DFT results

Crystal & Space group & Case & Method & Remark & Work function [eV] & observed \\
\hline
AgCuNiSn(110) & F$\bar{4}$3m, no. 216 & 4.4 Å thick layer & DFT (PBE) & - & 4.20 & - \\
Au(111) & - & 7.1 Å thick layer & DFT (PBEsol) & - & 5.26 & work function 5.26 eV (fcc, single crystal, (111) face) \\
rock-salt InN(110) & - & 9.8 Å thick layer & DFT (PBE) & - & 4.28 & - \\
Al$_{2}$Cu & - & (100)-oriented slab, roughly 9 angstroms thick & PW91 & - & 4.11 & - \\
Ru$_{3}$Cu(11$\bar{2}$0) & P$\bar{6}$m2, no. 187 & 4.1 Å thick layer & DFT (PBE) & - & 4.36 & - \\
L12 VIr$_{3}$(111) & - & 6.6 Å thick layer & DFT (PBE) & - & 5.12 & - \\
MgAg$_{3}$ & - & (111)-oriented slab, roughly 9 angstroms thick & PBEsol+D3 & - & 4.40 & - \\
ordered W$_{0.5}$Mo$_{0.5}$(110) & Cmme, no. 67 & 6.4 Å thick layer & DFT (PBEsol) & - & 4.35 & - \\
TaWMo$_{2}$(110) & Fm$\bar{3}$m, no. 225 & 4.5 Å thick layer & DFT (PBEsol) & - & 4.55 & - \\
L12 AuCu$_{3}$(111) & Pm$\bar{3}$m, no. 221 & 8.6 Å thick layer & SCAN & - & 5.02 & - \\
Cu(001) & - & 10.7 Å thick layer & DFT-LDA & - & 4.95 & work function 4.59 eV (fcc, single crystal, (001) face) \\
RuRhAl$_{2}$(110) & P4/mmm, no. 123 & 6.3 Å thick layer & r2SCAN meta-GGA & - & 4.75 & - \\
Ta$_{4}$V(010) & Fmmm, no. 69 & 4.6 Å thick layer & DFT (PBEsol) & - & 4.67 & - \\
Au$_{2}$AgSn(11$\bar{2}$0) & P$\bar{6}$m2, no. 187 & 4.2 Å thick layer & PBEsol+D3(BJ) & - & 4.26 & - \\
HfSeTe & P3m1 & sheet, 2 layers & PBE+D3(BJ) & doubtful & 4.85 & - \\
Ta$_{2}$PdS$_{6}$ & C2/m, no. 12 & free-standing 2D crystal, 2 monolayers & DFT-LDA & - & 5.68 & - \\
CuS$_{2}$(001) & Pa$\bar{3}$, no. 205 & 8.6 Å thick layer & DFT-LDA & - & 5.23 & - \\
Zr & - & (0001)-oriented slab, ~13 Å thick, outermost Zr replaced by Nb & DFT (PBEsol) & - & 4.41 & - \\
MgAg$_{2}$ & - & (001)-oriented slab, thickness ≈ 10 Å, indexed as {0001} in the underlying hexagonal cell & DFT (PBE) & - & 4.19 & - \\
Ni & Fm-3m & (111) surface, 4.1 Å film & DFT (PBE) & - & 5.03 & work function 5.35 eV (fcc, single crystal, (111) face, photoemission) \\
dhcp Ag(0001) & - & 11.7 Å thick layer & revPBE & - & 4.25 & Ag (phase not stated): work function 4.5 eV (W0 in W = W0 + alpha T, extrapolated to 0 K, thermionic emission) \\
RuCoNiGe$_{6}$(110) & Imm2, no. 44 & 9.8 Å thick layer & rev-vdW-DF2 & - & 4.53 & - \\
TaN(10$\bar{1}$0) & P6$_{3}$/mmc, no. 194 & 10.0 Å thick layer & DFT (PBE) & - & 4.29 & TaN (phase not stated): work function 4.3 eV (film, approximate, gate metal) \\
bcc Fe(001) & - & 7.2 Å thick layer & DFT (PBEsol) & - & 4.01 & work function 4.68 eV (bcc, single crystal, (001) face) \\
LaAlGe & - & (110)-oriented slab, ~8 Å thick, outermost Al replaced by Ga & r2SCAN meta-GGA & - & 3.55 & - \\
CuAl3 & R-3m & (010) surface, 5.6 Å film & DFT (PBEsol) & - & 4.28 & - \\
Ni$_{2}$In$_{3}$(10$\bar{1}$0) & P$\bar{3}$m1, no. 164 & 11.3 Å thick layer & DFT-LDA & - & 4.48 & - \\
ZrCuSiAs(100) & P4/nmm, no. 129 & 7.3 Å thick layer & RPBE & - & 4.40 & - \\
Li$_{3}$Ga$_{2}$(0001) & R$\bar{3}$m, no. 166 & 4.6 Å thick layer & DFT-LDA & - & 2.37 & - \\
L11 PtCu(11$\bar{2}$0) & - & 9.5 Å thick layer & DFT (PBEsol) & - & 4.93 & - \\
Li$_{2}$MgTl(110) & Fm$\bar{3}$m, no. 225 & 4.7 Å thick layer & optB86b-vdW & - & 3.51 & - \\
ZrSi & - & (010)-oriented slab, ~10 Å thick, outermost Zr replaced by Hf & revPBE & - & 3.42 & - \\